DFT results

Compound	System	Method	Remark	log10 of the rate constant of the forward reaction in s⁻¹ at 200 °C	log10 of the rate constant of the forward reaction in s⁻¹ at 300 °C	log10 of the rate constant of the forward reaction in s⁻¹ at 400 °C	log10 of the backward rate constant in site⁻¹ s⁻¹ at 300 °C and unit coverages	log₁₀ of the surface reaction probability per collision from the gas phase at 300 °C
reaction Ru(C6H6)(chd)* → Ru(cyclo[CH2CHCHCHCHCH])(C6H6)* + H* on Ru(0001)	chd: 1,3-cyclohexadiene	harmonic transition-state theory on rev-vdW-DF2	this method missed its lab check on barriers	0.7	2.8	4.2	-20.2	-0.1